Simulation summary

Compound & Space group & Case & Theory & IP (G0W0) [eV] & EA (G0W0, most stable surface) [eV] & experiment \\
\hline
SbOBr & P4/nmm & (001) surface & band alignment in G0W0 (on r2SCAN's bands) & 7.71 & 5.04 & - \\
Li2TiMoO6 & R3 & (01-15) face & band alignment in G0W0 (on r2SCAN's bands) & 8.34 & 4.12 & - \\
Ga2O3 & I4/mmm & (110) face & band alignment in G0W0 (on r2SCAN's bands) & 7.66 & 4.49 & Ga2O3 (C2/m): electron affinity 4 eV \\
KAs4O6Cl & P6/mmm & (0001) surface & band alignment in G0W0 (on r2SCAN's bands) & 7.82 & 2.15 & - \\
Tl2Zn3Ga4S12 & I-4 & (001) face & band alignment in G0W0 (on r2SCAN's bands) & 6.30 & 3.71 & - \\
Tl3TaSe4 & I-43m & (110) face & band alignment in G0W0 (on r2SCAN's bands) & 6.15 & 3.02 & - \\
HgZnPo2O6 & R3 & (01-12) surface & band alignment in G0W0 (on r2SCAN's bands) & 6.14 & 2.68 & - \\
NaAs4O6Cl & Cm & (112) surface & band alignment in G0W0 (on r2SCAN's bands) & 7.55 & 1.93 & - \\
In2TeO6 & P321 & (11-20) surface & band alignment in G0W0 (on r2SCAN's bands) & 8.52 & 4.83 & - \\
TlInO2Br2 & P2/c & (010) face & band alignment in G0W0 (on r2SCAN's bands) & 8.31 & 5.69 & - \\